Computed values

O on N's site next to S on N's site in BN (F-43m) (charge +1, spin 1/2, about Cs symmetry, nucleus: B with 2 N at 1.47 Å and 1 S at 1.70 Å, with the most spin) was studied in DD-PBE0 on HSE06 geometries (remark: this charge is never the stable one), where its isotropic ¹¹B hyperfine coupling constant equals 59.8 MHz, its ¹¹B anisotropic hyperfine constant b (A∥ = a + 2b) equals 38.2 MHz, its nuclear quadrupole coupling constant of ¹¹B equals -0.88 MHz and its ∫(ρ↑ − ρ↓) dV over the atom's Voronoi cell equals 0.447 electrons.